With HSE06, we obtain for GeBi2S2Te2 (space group R3m) a calculated widest band gap in the vicinity of the Fermi level of 1.216 eV and a calculated energy separation between the highest filled and lowest empty states of 1.216 eV.

Calculations on Ta2Sn (space group I4/mmm) with r²SCAN yield an electronic density of states near the Fermi level (within about 0.4 eV) of 0.431 states/eV per atom.